orthorhombic As2 B3 P1 (Imm2), +2.4% biaxial strain parallel to (100)
functional: rev-vdW-DF2
energy relative to the unstrained structure: 16.42 meV per atom
average in-plane stress (tensile positive): 7.957 GPa

orthorhombic Ta2O5 (tantalum(V) oxide) (Pmmn), +1.5% strain applied along the [001] axis
functional: PBEsol
lattice constant a: 3.839 Å
b lattice parameter: 12.96 Å
lattice parameter c: 3.925 Å
crystal density: 7.514 g/cc
average nearest-neighbor distance: 1.902 Å
shortest Ta–neighbor distance in the first coordination shell: 1.858 Å
experiment: unstrained Ta2O5 (phase not stated): density = 8.2 g/cm³ (printed as specific gravity)

tetragonal ordered Ba0.5Ca0.5Mo0.5W0.5O4 (I-4)
functional: BLYP
formation energy per atom: -2.8 eV/atom

trigonal ordered Cd0.5Zn0.5O (P3m1), +0.75% biaxial strain parallel to (0001)
functional: PBEsol
ε_⊥ (normal to the (0001) plane): -0.763 %